Crystal & Symmetry & Case & Method & Remark & Result \\
\hline
bare Ru(0001) surface relative to amorphous HfO2 with 6.7 OH nm⁻² & - & initial uptake of tetrakis(dimethylamido)hafnium after the inhibitor chlorotrimethylsilane (100 Pa; a layer with a one-molecule gap in each cell wherever it stays), precursor pressure of 10 Pa & transition-state theory on rev-vdW-DF2//r²SCAN+rVV10 (no better than guessing on published processes) & this method missed its lab check on sticking probabilities; first steps on ideal surfaces, not a film's selectivity; one patch of a glass that a learned potential made; this approach missed its lab check on selectivity; uptake on HfO2 is rough; uptake on Ru(0001) may be too high & base-10 logarithm of the uptake rate on Ru(0001) relative to HfO2 at 150 °C 0.0; base-10 logarithm of the uptake rate on Ru(0001) relative to HfO2 at 250 °C 0.0 \\
second intermediate in the aqueous cleavage of the Si-O bond of SiF3-OSO2OH (a cluster model of SiO2 in sulfuric acid) by water & - & 3 further explicit waters, in pure water, associative path; at this point: adduct & B3LYP-D4/C-PCM & - & Si–O_LG distance (LG: leaving group) 1.841 angstrom \\
amorphous SiO2 with 4.1 OH per nm² & - & reaction [C11H19O2]* + Ru(EtCp)2 → EtCp* + [C11H19O2]Ru(EtCp) (Ru(EtCp)2 = bis(ethylcyclopentadienyl)ruthenium) at a full inhibitor layer of 2,2,6,6-tetramethyl-3,5-heptanedione (enol) (bound by Hthd + OH* → C11H19O2* + H2O; 1.4 per nm²), 1.45 nm² cell, gas at 10 Pa & transition-state theory on r²SCAN+rVV10 & not checked against measurements; a structure isn't fully relaxed; from a constrained structure, not a true saddle; one patch of a glass that a learned potential made; the reference layer relaxed to a lower form; the slab has a lower form; with estimated vibrations & log10(ν / s⁻¹) of the reaction out of the adsorbed state at 250 °C 11.1; log10 of the forward rate constant from the adsorbed state (s⁻¹) at 250 °C -68.5 \\
α-Al2O3 & R-3c & Ge on Al's site next to a vacancy of Al, charge -1, spin 1/2, about C1 symmetry, nucleus: Al with 6 O at 1.91 to 1.93 Å, part of the defect, 3.75 Å from the atom with the most spin & DD-PBE0 on HSE06 geometries & the isotropic part lacks core polarization & isotropic component of the aluminum-27 hyperfine interaction -0.31 MHz; ²⁷Al dipolar hyperfine coupling b (A∥ = a_iso + 2b) 0.36 MHz \\
reaction dmap* → CH3N(CH3)CHCH(CH3)O* + H* on Si-terminated NiSi2(111) & - & dmap: 1-dimethylamino-2-propoxide & RPBE//rev-vdW-DF2 & the barrier may be too low, as DFT didn't follow the whole path & ETS − EIS, with the adsorbed reactant as initial state 1.07 eV \\
rutile SnO2 (201)[010] symmetric tilt grain boundary & - & - & r2SCAN & may depend on the cell's size & shortest O–O interatomic distance 2.44 angstrom; shortest oxygen-tin distance 1.99 angstrom; shortest Sn–Sn interatomic distance 3.09 angstrom \\
isolated slab with 5 metal-atom layers built from bulk Fm-3m HfO2 in the (111) orientation & - & 2 H2O adsorbed on each surface per 44 Å² cell & one-shot HSE06 on r²SCAN+rVV10 orbitals and geometries & not checked against measurements & energy of the parent bulk crystal relative to the bulk monoclinic (P21/c) phase 238.1 meV per cation \\
P42/nmc-phase HfO2 with 4.69% O-site vacancies left uncompensated & - & Hf32O61 supercell, cell shape and volume relaxed to zero stress & LDA & not checked against measurements & smallest pseudocubic lattice constant 4.993 angstrom; median of the three pseudocubic lattice parameters 4.995 angstrom; long-axis lattice parameter of the pseudocubic cell 5.093 angstrom \\
rutile TiO2 codoped with 1 Gd_Ti and 1 Ta_Ti per 8 f.u. & - & minimum-energy configuration among those examined, no residual stress, sp. gr. P1, rutile parent-cell axes (a ≤ b) & LDA & not checked against measurements & lattice constant a 4.649 angstrom; cell parameter along the b axis 4.654 angstrom; c-axis length 3.013 angstrom; cell volume per formula unit 32.58 Å³; largest deviation of α, β or γ from 90° 1.6 ° \\
[InF2(OH)(H2O)3](aq) & - & six-coordinate octahedral, total spin 0 & ωB97M-V/SMD//B3LYP-D4 with no outer waters & - & Wiberg bond index (WBI) between In and F 0.43; In–OH Wiberg bond index 0.56; lowest In–OH2 Wiberg bond index 0.23; largest In–water Wiberg bond order 0.25 \\
layer of NO adsorbed on the molybdenum/silicon-terminated (110) face of tetragonal-phase MoSi2 & - & periodic surface cell of 1.25 square nanometres & harmonic free energies on optB88-vdW//rev-vdW-DF2 & not checked against measurements; rough, and ignores reactions & coverage in equilibrium with 10 Pa of NO at 200 °C 8.0 per nm²; coverage in equilibrium with 10 Pa of NO at 300 °C 8.0 per nm²; coverage in equilibrium with 10 Pa of NO at 400 °C 8.0 per nm² \\
free pair of neutral argon and zinc atoms & - & lowest-lying state found, measured from the free-atom dissociation limit & scalar-relativistic CCSD(T) & not checked against measurements & interatomic potential at 1.1 Å 54.67 eV; interatomic potential at 1.2 Å 36.92 eV; interatomic potential at 1.3 Å 25.01 eV; interatomic potential at 1.4 Å 17.08 eV; interatomic potential at 1.5 Å 11.80 eV; interatomic potential at 1.6 Å 8.292 eV \\
a Si vacancy near the interface of SiO2 on the polar faces of 4H-SiC & - & 0.7 Å into the 4H-SiC from interface 1, the Si face, (0001), of 4H-SiC against SiO2, at a site bonded to 3 C + 1 O & r2SCAN & one site in one model; one charge is only metastable; not converged with the cell's size; the same calculation in HSE06 missed its lab check & thermodynamic charge-state transition energy (-3/-4) measured from the valence band top of 4H-SiC 3.05 eV \\
cristobalite-like GeSe2 & I-42d, No. 122 & H-on-Se substitution, using elemental reference phases for the atomic chemical potentials & HSE06 & not checked against measurements & midgap formation energy 1.35 eV; energetically most favorable charge state, Fermi level halfway between VBM and CBM -1 e; energy of formation for net charge +1 with the electron chemical potential at the VBM 0.62 eV; energy of formation for net charge 0 with the electron chemical potential at the VBM 1.58 eV; energy of formation for net charge -1 with the electron chemical potential at the VBM 2.58 eV \\
NH3* + Cl* → NH2* + HCl* on the Si-terminated TiSi(210) surface (b < c < a) & - & - & RPBE//rev-vdW-DF2 & a lower minimum lies just before the saddle & barrier height from the separately adsorbed reactants 1.75 eV \\
HfZrO4 & Pc & vacancy of O, polar orthorhombic phase, Hf and Zr in alternate (001) planes, charge -2, on the O site with 2 Hf at 2.13 to 2.25 Å and 2 Zr at 2.13 to 2.26 Å, atom: O with 1 Hf at 2.08 Å and 2 Zr at 2.11 to 2.23 Å, 4.2 Å from the defect & HSE06 ΔSCF on r²SCAN geometries & such values missed their lab check & O 1s core-level shift relative to the same site in the perfect crystal -0.71 eV; ΔEB(O 1s) relative to the perfect-crystal O site average -0.94 eV \\
F on O's site in amorphous In-Ga oxide (In:Ga = 1:2) & - & at an O site originally bonded to Ga at 1.78 Å, In at 2.05 Å, In at 2.12 Å & HISS & a learned potential made the glass; not checked against measurements; one site in one model & energy change on filling the oxygen vacancy from ½F2 (charge 0 before and +1 after, Fermi level at the conduction band edge, negative if favourable) -3.92 eV; energy change on filling the oxygen vacancy from ½F2 (charge +2 before and +1 after, Fermi level at the conduction band edge, negative if favourable) -6.09 eV \\
gas-phase formation of AlH(CH3)Cl and SiCl3CH3 from AlH(CH3)2 and SiCl4 via ligand exchange & - & - & PW6B95-D3(BJ)//ωB97X-D3(BJ) & not checked against measurements & enthalpy change of the reaction at 298 K -99.3 kJ/mol \\
AlN & P63mc & I2 stacking fault on (0001) & HSE06 on r²SCAN geometries & - & −eΔφ across the fault, going toward the cation face (φ = electrostatic potential) -0.574 eV \\
the aqueous reaction HF + Si(OH)3(OBF2) → BF3 + Si(OH)4 & - & undissociated molecules at 1 mol/L in pure water, no explicit solvent & r²SCAN-D4/SMD//B3LYP-D4 & ωB97M-V favors borates' fluorination far too much, to judge by measurements; the continuum hydrates HF too weakly & ΔrG(25 °C) -15.0 kJ/mol \\
(1,5-cyclooctadiene)dimethylplatinum adsorbed on bare Cu(111) & - & non-dissociative adsorption, θ = 1.14 nm⁻² & rev-vdW-DF2 & the same calculation in r2SCAN+rVV10 missed its lab check & energy of adsorption, negative when adsorption is favorable -0.84 eV \\
free pair of neutral silver and iridium atoms & - & lowest-energy electronic solution found, interaction potential in units of the bare nucleus–nucleus Coulomb energy & scalar-relativistic r²SCAN & not checked against measurements & Coulomb screening factor for atoms 0.9 Å apart 0.00748; Coulomb screening factor for atoms 1 Å apart 0.00511 \\
aqueous conversion of [Ti(C2O4)(OH)(H2O)3]⁺ (distorted octahedral, singlet, ligand bound by 2 carboxyl O) to [TiO(C2HO4)(H2O)4]⁺ (octahedral, singlet, ligand bound by 1 carboxyl O, protonated at carboxyl O) & - & balanced by liquid water; ligand, in any protonation state: oxalate & ωB97M-V/SMD//B3LYP-D4 with no outer waters & not checked against measurements & standard Gibbs energy difference (products − reactants) at 25 °C 8.5 kJ/mol \\
the gas-phase ion-pair formation e⁻ + SnHMe → SnH⁺ + CH3⁻ + e⁻ & - & - & PBE0-D3(BJ)//ωB97X-D3(BJ) & not checked against measurements & thermochemical reaction threshold ΔE(0 K) 9.68 eV \\
the gas-phase dissociative ionization e⁻ + MoMeCl2 → MoCl2⁺ + CH3 + 2 e⁻ & - & - & CCSD(T)//ωB97X-D3(BJ) & not checked against measurements & thermochemical reaction threshold ΔE(0 K) 11.08 eV \\
4H-SiC & - & interstitial Mg, in the energetically most favorable arrangement on its migration route & r2SCAN & not checked against measurements & lowest principal elastic dipole moment at charge +2 and EF = Ev (positive sign: defect expands the lattice) 6.6 eV; middle principal elastic dipole moment at charge +2, Fermi level at VBM (sign convention: positive expands the crystal) 19.3 eV; elastic dipole tensor, max. principal value (q = +2, EF at VBM, > 0 for expansion) 19.3 eV \\
CoAl & Pm-3m, No. 221 & freestanding 0.8-nm-thick (110)-oriented thin film, 4 atomic planes, ordered array of 8.9 H adatoms per nm² on the upper surface, at 300 K, current flow in the [001] direction & r²SCAN on rescaled PBEsol geometries & not checked against measurements & ballistic electrical conductance per unit transverse length 7.95 G₀/nm; ballistic conductance normalised to cross-sectional area 0.772 ×10¹⁵ S/m²; conductance per unit cross section relative to bulk in the ballistic limit 1.85; σ/σ_bulk in the constant relaxation time approximation with τ = τ_bulk 1.38; ballistic conductance normalized to the clean-film value in the same crystallographic direction 0.877 \\
the gas-phase dissociation CrOF3⁻ → CrF3⁻ + O & - & - & ωB97M-V//ωB97X-D3(BJ) & not checked against measurements; unsure, as CCSD(T) disagrees; the double hybrid and the other functionals disagree & dissociation energy at 0 K 5.04 eV \\
[Ni(C2H6O7P2)(H2O)4] = [Ni(C2H5O7P2)(H2O)4]⁻ + H⁺ in aqueous solution & - & ligand, in any protonation state: 1-hydroxyethane-1,1-diphosphonate & LC-ωPBE-D3(BJ)/SMD//B3LYP-D4 with no outer waters and a literature proton hydration energy & the same calculation in ωB97M-V/SMD missed its lab check; the method's mean absolute error on like measurements is 4.1 log units & pKa value at 25 °C 7.5 \\
the gas-phase reaction GeF → Ge + F & - & - & PBE0-D3(BJ) & - & Ge-F internuclear distance to the outgoing ligand in the undissociated reactant 1.752 angstrom; total Wiberg-Mayer bond order to the dissociating ligand 0.82; relaxed force constant of the bond that breaks 388 N/m; net Bader charge on the leaving group in the reactant -0.73 e; electronic bond dissociation energy without fragment relaxation 505 kJ/mol \\
TaN & P-6m2, No. 187 & WC-type, [0001] tension under a constant hydrostatic pressure of 4 GPa, other stress components relaxed, stress and strain relative to the hydrostatic state & r2SCAN & past the first instability in r2SCAN & minimum acoustic wave modulus ρv_min² (17.5% strain in tension) 47.5 GPa; minimum acoustic wave modulus ρv_min² (27.5% strain in tension) -43.4 GPa \\
TiCp2 adsorbed on Al-terminated Al3Ti(110) & - & - & rev-vdW-DF2 & a bond is so stretched that an adsorbate may be little more than its pieces; some starts fell apart, so it may be short-lived & net Bader charge of the adsorbate -0.22 e; adsorption-induced work function change at a coverage of one adsorbate per 1.87 nm² -0.38 eV; ω_max of the adsorbate (harmonic) 3152 cm^-1 \\